Simulation summary

grain-boundary Ru in fcc Cu (Σ27 symmetric tilt, (115) plane, [1-10] axis), most open Cu substitutional site, solute coverage 1/1.00 nm⁻² by DFT-r2SCAN (remark: this method missed its lab check) -> impurity segregation energy with respect to the substitutional position in bulk Cu (negative = attractive) -0.19 eV